Computed values

1. a-SiO₂ (4.1 OH/nm²), band of the Si-O stretch of OH bonded to Si (mixed with the bend of OH bonded to Si; motion of the slab's own bonds; one mode per cell) at the reacting site after the step O-H* + SiH2I2 → O-SiH2I* + HI, cell area 1.5 nm²: PBEsol (remark: such values missed their lab check in r2SCAN+rVV10; one small patch, and a learned potential made the glass; the product may have lower forms) harmonic frequency ω 896 1/cm
2. 4H-SiC (P63mc), C on Si's site next to C on Si's site, 4H polytype, charge +2, C1 symmetry, local vibrational mode: the 2nd highest of 4 found about its light atoms: r2SCAN (remark: the structure may be metastable in r2SCAN; the structure changed as it relaxed; further local modes may be missing; may lie within the host's longitudinal optical band) harmonic frequency ω 1003 1/cm, harmonic frequency with both ¹²C atoms of the defect replaced by ¹³C 983 1/cm
3. monoclinic HfO₂, indium-nitrogen pair (InHf–NO), charge +4, at a 3-fold site of O, C1 symmetry, local vibrational mode: the 3rd highest of 3: r2SCAN (remark: its lab check passed, but had no case like this; the structure may be metastable in r2SCAN) harmonic frequency ω 892 1/cm, harmonic vibrational frequency with the defect's ¹⁴N replaced by ¹⁵N 889 1/cm
4. β-Si3N4 (P63/m), interstitial C, charge +2, Cs symmetry, local vibrational mode: the highest of 2, an asymmetric N-C-N stretch: HSE06 at r2SCAN's lattice (remark: the structure may be metastable in r2SCAN) harmonic frequency ω 1320 1/cm
5. (NH₂ + H)/Si(100)-(2×1) with one pair on every dimer and all pairs oriented alike along the row, band of the symmetric N-H stretch of NH2 bonded to Si (the lower in wavenumber of 2 such; one mode per cell) at the reacting site after the step N-H* + MoO2Cl2 → N-MoO2Cl* + HCl, cell area 1.2 nm²: rev-vdW-DF2 (remark: the product may have lower forms) harmonic frequency ω 3350 1/cm
6. alpha-Al₂O₃ (R3̄c), vacancy-hydrogen pair (V_O–Hᵢ), charge +1, C2 symmetry, local vibrational mode: the 3rd highest of 3: r2SCAN (remark: the H fills the vacancy) harmonic frequency ω 980 1/cm